Calculations on a surface Si atom (bonded to 3 N, and to N of the adsorbate; 0.2 Å below the adsorbate-free surface's top heavy atom; Si-N 1.62 to 1.81 Å, Si-adsorbate N 1.87 Å) beside intact adsorbed Ta(NMe2)5 on bare β-Si3N4(0001) (coverage 0.67 per nm²) with HSE06 ΔSCF on r2SCAN+rVV10 geometries (remark: its lab check passed, but had no case like this; the surface is metastable, as it has a lower form; at best metastable, as a reacted form is lower) yield a BE(Si 2p3/2) relative to E_vac of the surface prior to adsorption (single-line experimental calibration) of 106.86 eV and a Si 2p3/2 CLS relative to the substrate component of 0.05 eV.